Computed values

Calculations on a substitutional Al dopant adjacent to a substitutional Au dopant in Si (charge -1, spin 1/2, about Cs symmetry, nucleus: Si with 4 Si at 2.32 to 2.36 Å, 4.7 Å from the atom with the most spin, mean of 2 alike) with DFT-HSE06 yield an integrated spin magnetization in the atom's Voronoi volume of 0.016 electrons, a l = 0 projected spin population in the atom's PAW sphere of 0.002 electrons and a p-projected spin magnetization within the atom's PAW sphere of 0.007 electrons.